First-principles data

beta-Ga2O3 (C2/m), substitutional Au on the Ga site, charge -1, spin 1/2, on the Ga site with 6 O at a mean 2.00 Å, about C1 symmetry, nucleus: Au with 5 O at 2.09 to 2.42 Å, part of the defect and with the most spin; r2SCAN on HSE06 geometries; net spin on the atom (in its Voronoi cell): 0.553 electrons
InP, In-on-P antisite, charge +2, spin 1, about C3v symmetry, nucleus: In with 3 P at 2.52 to 2.55 Å and 1 In at 2.85 Å, 2.85 Å from the atom with the most spin, mean of 3 alike; DD-PBE0 on HSE06 geometries (remark: the ground state is unsure); net spin on the atom (in its Voronoi cell): 0.174 electrons
ferroelectric orthorhombic HfO2, substitutional Sc on the Hf site next to substitutional Ti on the Hf site, charge 0, spin 1/2, about C1 symmetry, nucleus: Sc with 7 O at 2.05 to 2.38 Å, part of the defect, 2.38 Å from the atom with the most spin; PBEsol on HSE06 geometries (remark: a lower, rearranged state exists; the electron may be partly the host's own); net spin on the atom (in its Voronoi cell): -0.005 electrons
cubic diamond (C), substitutional N next to substitutional Sn, charge 0, spin 1/2, about Cs symmetry, nucleus: Sn with 1 N at 1.85 Å and 3 C at 1.88 to 1.92 Å, part of the defect, 2.61 Å from the atom with the most spin; r2SCAN on HSE06 geometries; net spin on the atom (in its Voronoi cell): 0.004 electrons